Task: estimate the r2SCAN+D3(BJ) result for Cd$_2$MgBeS$_2$Se$_2$ (Pm) (remark: doubtful: it includes the strain energy of another functional's geometry).
Answer: ΔH$_{mix}$ relative to CdBeSSe (Pmn21) and CdMgSSe (Pmn21) 18.75 meV atom⁻¹